Q: What does r2SCAN+rVV10 give for wurtzite-type ZnO with magnesium on 25% of the cation sites, filling adjoining basal planes sequentially (Zn36Mg12O48 supercell, zero stress)?
A: The mean atomic charge of Mg from Bader analysis is 1.73 e, the mean atomic charge of Zn from Bader analysis is 1.28 e and the mean atomic charge of O from Bader analysis is -1.40 e.

Q: What does scalar-relativistic ωB97M-V give for a two-atom system of uncharged Ga and Br in free space (lowest potential curve found, separated-atom asymptote set to zero) (remark: not checked against measurements)?
A: The energy relative to the separated atoms at R = 1.2 Å is 47.53 eV, the energy relative to the separated atoms at R = 1.3 Å is 30.04 eV, the energy relative to the separated atoms at R = 1.4 Å is 18.32 eV, the energy relative to the separated atoms at R = 1.5 Å is 10.43 eV, the energy relative to the separated atoms at R = 1.6 Å is 5.127 eV and the energy relative to the separated atoms at R = 1.8 Å is -0.755 eV.

Task: estimate the RPBE//rev-vdW-DF2 result for the reaction CH3CH2CH3* → CH3CH2CH2* + H* on Rh(211).
Answer: ETS relative to the gas-phase reactant 0.81 eV

Q: What does ωB97X-D3(BJ) give for gaseous AsO(OH)2 (name: dihydroxooxoarsenic)?
A: The smallest arsenic–oxygen internuclear separation (central atom to ligand) is 1.640 Å, the longest center-to-ligand As–O distance is 1.773 Å, the smallest angle subtended at arsenic by two bonded oxygen atoms is 97 deg and the maximum O-As-O angle is 114 deg.

Q: What does RPBE//rev-vdW-DF2 give for the reaction 5/8 WSi2(s) + WBr5(g) → 13/8 W(s) + 5/4 SiBr4(g) (remark: this method missed its lab check, putting depositions too far uphill)?
A: The electronic energy change of the reaction, ΔE is -1.96 eV, the ΔrG at 200 °C, pi = 1 bar for every gas is -2.05 eV, the ΔrG at 300 °C, pi = 1 bar for every gas is -2.07 eV and the ΔrG at 400 °C, pi = 1 bar for every gas is -2.09 eV.

Q: What does DFT (r2SCAN) give for an O atom (bonded to 3 In and 1 Ga at 1.93 to 2.53 Å) in amorphous InGaZnO_x (In/Ga/Zn molar ratio 2/2/1) (melt-quench model no. 6, without defects) (remark: such values missed their lab check; a learned potential made the glass)?
A: The ¹⁷O QCC (C_Q) is 3.46 MHz and the electric field gradient asymmetry parameter is 0.71.

Task: estimate the rev-vdW-DF2 result for TaI5 (space group Pnma) (remark: not checked against measurements).
Answer: formation enthalpy (from solid Ta and I₂ gas) -0.8 eV atom⁻¹

Task: estimate the rev-vdW-DF2 result for the band of the C-H stretch of CH3 bonded to Ru and Si (the 2nd highest in wavenumber of 3 such; one mode per cell) at the reacting site before the step Cl* + SiMe3* → SiMe3Cl (earlier: SiMe3Cl dissociates at its bond to Cl) on bare Ru(0001) (1.0 nm² cell) (remark: not checked against measurements).
Answer: per-cell infrared absorption intensity for light polarized normal to the surface 0.1 km/mol